First-principles data

r2SCAN run on TiFe2Co5 (I4/mmm) finished: plasma frequency = 4.13 eV, rms Fermi velocity = 3.06 ×10⁵ m/s, resistivity times mean free path = 10.5 ×10⁻¹⁶ Ω m², lowest plasma frequency = 3.35 eV, highest plasma frequency = 4.47 eV, resistivity times mean free path along best axis = 9.22 ×10⁻¹⁶ Ω m²
r2SCAN run on Pd4CuGaP (P4/mmm) finished: plasma frequency = 5.35 eV, rms Fermi velocity = 6.90 ×10⁵ m/s, resistivity times mean free path = 13.5 ×10⁻¹⁶ Ω m², lowest plasma frequency = 5.03 eV, highest plasma frequency = 5.94 eV, resistivity times mean free path along best axis = 12.0 ×10⁻¹⁶ Ω m²
r2SCAN run on PrCo2B2 (I4/mmm) finished: plasma frequency = 4.06 eV, rms Fermi velocity = 4.66 ×10⁵ m/s, resistivity times mean free path = 14.3 ×10⁻¹⁶ Ω m², lowest plasma frequency = 3.85 eV, highest plasma frequency = 4.44 eV, resistivity times mean free path along best axis = 11.9 ×10⁻¹⁶ Ω m²
r2SCAN run on Sr2Rh2ZnIn (Ibam) finished: plasma frequency = 3.53 eV, rms Fermi velocity = 5.56 ×10⁵ m/s, resistivity times mean free path = 23.8 ×10⁻¹⁶ Ω m², lowest plasma frequency = 2.02 eV, highest plasma frequency = 4.09 eV, resistivity times mean free path along best axis = 18.4 ×10⁻¹⁶ Ω m²
r2SCAN run on L21 ErAu2In finished: plasma frequency = 6.69 eV, rms Fermi velocity = 9.59 ×10⁵ m/s, resistivity times mean free path = 11.2 ×10⁻¹⁶ Ω m²
r2SCAN run on Pd2AgBi2 (Immm) finished: plasma frequency = 5.15 eV, rms Fermi velocity = 7.20 ×10⁵ m/s, resistivity times mean free path = 14.2 ×10⁻¹⁶ Ω m², lowest plasma frequency = 4.23 eV, highest plasma frequency = 6.40 eV, resistivity times mean free path along best axis = 9.82 ×10⁻¹⁶ Ω m²
r2SCAN run on CeNiAl (P-62m) finished: plasma frequency = 1.96 eV, rms Fermi velocity = 2.08 ×10⁵ m/s, resistivity times mean free path = 30.0 ×10⁻¹⁶ Ω m², lowest plasma frequency = 1.50 eV, highest plasma frequency = 2.66 eV, resistivity times mean free path along best axis = 15.9 ×10⁻¹⁶ Ω m²
r2SCAN run on Y2IrPtSi4 (Amm2) finished: plasma frequency = 4.89 eV, rms Fermi velocity = 7.10 ×10⁵ m/s, resistivity times mean free path = 15.1 ×10⁻¹⁶ Ω m², lowest plasma frequency = 2.91 eV, highest plasma frequency = 5.75 eV, resistivity times mean free path along best axis = 11.4 ×10⁻¹⁶ Ω m²